Simulation summary

crystal; space group; system; method; result
cubic silicon; Fd-3m, no. 227; cleavage along a (111) plane doped with Sb at Si sites, 1 Sb per 4 primitive in-plane unit cells (planar density 1.95 × 10¹⁴ cm⁻²), electrically neutral cell, fracture plane between layers initially 2.36 Å apart; DFT-r2SCAN; "tensile stress across the cleavage plane when rigidly opened by 0.25 Å 15.4 GPa; tensile stress across the cleavage plane when rigidly opened by 0.45 Å 18.8 GPa; tensile stress across the cleavage plane when rigidly opened by 0.54 Å 19.0 GPa; tensile stress across the cleavage plane when rigidly opened by 0.65 Å 18.7 GPa; tensile stress across the cleavage plane when rigidly opened by 0.9 Å 16.6 GPa; tensile stress across the cleavage plane when rigidly opened by 1.4 Å 11.7 GPa"
cubic copper; Fm-3m, no. 225; cleavage along a (111) plane doped with In at Cu sites, 1 In per 4 primitive in-plane unit cells (planar density 4.52 × 10¹⁴ cm⁻²), electrically neutral cell, fracture plane between layers initially 2.06 Å apart; DFT-r2SCAN; "tensile stress across the cleavage plane when rigidly opened by 0.25 Å 15.4 GPa; tensile stress across the cleavage plane when rigidly opened by 0.45 Å 17.9 GPa; tensile stress across the cleavage plane when rigidly opened by 0.65 Å 16.9 GPa; tensile stress across the cleavage plane when rigidly opened by 0.9 Å 14.2 GPa; tensile stress across the cleavage plane when rigidly opened by 1.4 Å 8.53 GPa; tensile stress across the cleavage plane when rigidly opened by 2.2 Å 2.82 GPa"
cubic aluminum; Fm-3m, no. 225; mode I cleavage on (311), interlayer spacing 1.20 Å at the cleavage plane; DFT-r2SCAN; "tensile stress across the cleavage plane when rigidly opened by 1.4 Å 7.77 GPa; tensile stress across the cleavage plane when rigidly opened by 1.9 Å 4.72 GPa; tensile stress across the cleavage plane when rigidly opened by 2.6 Å 2.31 GPa; tensile stress across the cleavage plane when rigidly opened by 3.6 Å 0.77 GPa"